Compound	Symmetry	Case	Method	Substitution energy [eV]
Ga4 Pt3 Y2 Zn1	C222	Au at the Pt position (Au_Pt) (4-fold site), substituted fraction x = 1/9	PBEsol	0.7
B1 niobium carbide	-	Cu at the Nb position (Cu_Nb), substituted fraction x = 1/16	HSE06	5.2